Computed values

1. free-standing (101) slab of tetragonal (P42/nmc) Hf0.5Zr0.5O2 with 6 cation layers, indexed on a 3.6 × 3.6 × 5.2 Å cell, Hf and Zr in alternate planes, bare, doped with 1 Ce for Hf per 45 Å² cell, dopants in the middle layers: one-shot HSE06 on r²SCAN+rVV10 orbitals and geometries (remark: not checked against measurements) solution energy per cerium atom from fluorite CeO2, releasing monoclinic HfO2 0.215 eV per Ce